DFT results

Compound, Space group, System, Method, Remark, Result
MgTl2SiSe4, I-42m, "(100) surface, 7.9 Å film", LAK, doubtful: it includes the strain energy of another functional's geometry, surface energy 0.2 J/m²
Mg4SiGeO8, F-43m, -, hybrid DFT (HSE06), -, hole effective mass m_h* harmonically averaged over directions 2.002 m_0; alloy formation enthalpy from the Fd-3m parent compounds Mg2SiO4 and Mg2GeO4 4.396 meV per atom
Ta2W3Si10 (tantalum tungsten silicide), C2/m, "(100) facet, 12.5 Å film", DFT-PBEsol, -, mean density of states in a window of roughly ±0.2 eV centred on E_F 0.394 states/eV per atom
TiCoAl, I4mm, "(100) surface, 5.6 Å film", BEEF-vdW, doubtful: it includes the strain energy of another functional's geometry, surface energy 2.3 J/m²
MgCu2O4, Imma, "neutral Cu vacancy (4-fold site), 28-atom cell", DFT (r2SCAN), -, maximum local spin moment 0.702 Bohr magnetons
MoIr2Co intermetallic, Cmcm, "Rh-on-Co substitution, 1 in 8", r2SCAN+rVV10, -, energy of substitution -0.4 eV
Pd6ZnIn5, C2/m, -, HISS, -, mean density of states in a window of roughly ±0.4 eV centred on E_F 0.258 states/eV per atom
Ag3CdBi8S15, Cm, far pair, DFT-PBEsol, doubtful: the reference from which the result counts may be unsound, E(pair) − E(isolated defects) 0.185 eV
Li2PbO3 (lithium lead oxide), C2/c, "(010) facet, 13.9 Å film", hybrid DFT (HSE06), -, calculated lowest direct band-gap energy E_dir 2.638 eV
Nb2MoN3 (niobium molybdenum nitride), P-6m2, -, DFT (r2SCAN), -, mean density of states in a window of roughly ±0.4 eV centred on E_F 0.393 states/eV per atom
IrPTe, P213, "(001) facet, 6.0 Å film", hybrid DFT (HSE06), -, calculated lowest direct band-gap energy E_dir 0.969 eV
Sc3AsTe2, C2/c, -, r2SCAN+rVV10+SOC, -, mean density of states in a window of roughly ±0.4 eV centred on E_F 0.541 states/eV per atom